Simulation summary

At the SCAN level, ordered Sn0.5Si0.5O2 (space group Cmmm) shows a heat of formation of -2.3 eV/atom.